| Formula | Space group | System | Functional | Remark | ΔE_sub [eV] |
|---|---|---|---|---|---|
| Mg3ZnO4 | Pm-3m | Zn-site Cu, 1 in 4 | MACE-MPA-0 (machine-learned potential) | - | 1.87 |
| Hg2STe | R3m | Hg-site Li (next to 3 S and 1 Te), 1 in 14 | DFT-LDA | - | -1.60 |
| Cd8S5Se3 | P3m1 | S-site I (site 3 of 5), 1 in 15 | PBE+D3 | doubtful: it includes the strain energy of another functional's geometry | 0.98 |
| CdCl2 | C2/m | Zn substituting for Cd, 1 in 12 | vdW-DF-cx | doubtful: it includes the strain energy of another functional's geometry | 0.05 |
| cubic perovskite potassium zinc fluoride | - | Zn-site Cd, 1 in 8 | MACE-MPA-0 (machine-learned potential) | - | 0.72 |
| RbLaAl2As2 | Pm | As-site Sn (3-fold site), 1 in 8 | DFT (PBE) | - | 1.21 |
| MgAgSb | F-43m | S substituting for Sb, 1 in 8 | DFT (PBEsol) | - | 0.30 |
| pyrargyrite silver thioantimonite | - | Sb-site As, 1 in 6 | DFT-LDA | doubtful: it includes the strain energy of another functional's geometry | 0.14 |
| alpha-Si3N4 | P31c | S substituting for N (site 3 of 4), 1 in 16 | DFT (PBEsol) | doubtful: it includes the strain energy of another functional's geometry | 4.84 |
| copper aluminum ditelluride | R-3m | Cu-site Pb, 1 in 7 | DFT (PBEsol) | - | -0.04 |
| CoAg2Al3 | P3m1 | Al-site Ge (site 3 of 3), 1 in 12 | SevenNet-0 (machine-learned potential) | - | 0.19 |
| β-gallium(II) sulfide | P63/mmc | Ga-site Pb, under +1% of biaxial strain in the (0001) plane, 1 in 16 | PBE+D3 | doubtful: it includes the strain energy of another functional's geometry | 2.20 |
| Mg2CdPAs | P3m1 | Cu substituting for Cd, 1 in 6 | RPBE | doubtful: it includes the strain energy of another functional's geometry | 0.24 |
| PtSnS | P213 | S-site Te, 1 in 8 | DFT (PBEsol) | - | 0.85 |
| ThPd4Al8 | C2/m | Pd-site Ag, 1 in 8 | DFT (PBEsol) | - | 1.63 |
| rock-salt SnAs | Fm-3m | Si substituting for As, 1 in 16 | DFT (PBE) | - | 0.84 |
| ferroelectric lithium niobate | R3c | Nb-site W, 1 in 8 | SCAN | doubtful: it includes the strain energy of another functional's geometry | 2.73 |
| magnesium indium sulfide | I41/amd | In-site Si, 1 in 8 | DFT (r2SCAN) | doubtful: it includes the strain energy of another functional's geometry | 1.99 |
| HgZn2SeTe2 | Cm | Ga substituting for Hg, under +4.5% of biaxial strain in the (10-10) plane (on the ordered crystal's own axes), 1 in 4 | DFT (PBEsol) | - | 0.08 |
| CoPt2NiSi4 | Pm | Ni-site Al, 1 in 4 | DFT (PBEsol) | - | 1.97 |
| ZrTiSi4 | Amm2 | Si-site As (site 4 of 4), 1 in 20 | DFT-LDA | doubtful: it includes the strain energy of another functional's geometry | 0.35 |
| Ru3CoNi4 | P2/m | Rh substituting for Ni (next to 4 Ni and 8 Ru), 1 in 16 | SevenNet-l3i5 (machine-learned potential) | - | 0.37 |
| rock-salt SrTe | Fm-3m | Hg substituting for Sr, 1 in 16 | r²SCAN+SOC | doubtful: it includes the strain energy of another functional's geometry | 4.85 |
| InGa2N3 | R3 | In-site Al (site 2 of 2), 1 in 4 | PET-MAD-S 1.6 (machine-learned potential) | - | -3.33 |
| Sc2InAlO6 | R3 | Al-site Sn, 1 in 4 | PET-OMat-S (machine-learned potential) | - | 4.25 |
| Sr2Sc2CAs2 | P-6m2 | C-site N, 1 in 4 | DFT (PBEsol) | - | -2.94 |
| In3GaP4 | Amm2 | Ga-site Sn, 1 in 4 | DFT (PBEsol) | doubtful | 1.13 |
| Hf2SSeTe2 | P3m1 | N substituting for S, 1 in 4 | PBE+D3(BJ) | doubtful | 0.68 |
| Ga5P2As3 | R3m | As-site Sb (site 2 of 3), 1 in 12 | r²SCAN+D3(BJ)-ATM | doubtful: it includes the strain energy of another functional's geometry | 0.88 |
| Cd4Se3Te | P4/mmm | Te-site Bi, 1 in 4 | MACE-MPA-0 (machine-learned potential) | - | 0.91 |
| TiMoSe2Te2 | P3m1 | Te-site Bi (next to 3 Ti), 1 in 8 | rev-vdW-DF2 | - | 0.76 |
| NaFeO2 | C2/m | Pb substituting for Na, 1 in 8 | DFT (PBE) | - | 2.24 |